First-principles data

1. interstitial S atom beneath the tetragonal MoSi2(112) surface with Si termination, 1.2 S atoms/nm², most stable site 2.15 to 4.3 Å deep: rev-vdW-DF2 (remark: metastable, as a structure with a displaced host atom lies over 1 eV lower) maximum host-atom displacement 1.06 angstrom, lattice distortion energy of the host 4.51 eV
2. subsurface boron occupying an interstitial position in Si-terminated C54-type TiSi2(111), axes a < b < c, 1.5 B atoms/nm², most stable site up to 2.15 Å deep: rev-vdW-DF2 (remark: the clean surface is partly reconstructed) maximum host-atom displacement 0.53 angstrom, lattice distortion energy of the host 1.06 eV
3. N/Ir(111), the most weakly bound atom of an adsorbed layer of 10.3 N atoms/nm² (6 per cell), with the others left on the surface, most stable site: rev-vdW-DF2 (remark: metastable, as a structure with two adatoms bonded lies lower) greatest distance moved by a host atom under the combined influence of the cell's N atoms 0.20 angstrom, elastic energy stored in the cell's host lattice by all its nitrogen atoms 0.98 eV
4. P/Ru(0001), 1.7 P atoms/nm², most stable site: rev-vdW-DF2 maximum host-atom displacement 0.10 angstrom, lattice distortion energy of the host 0.18 eV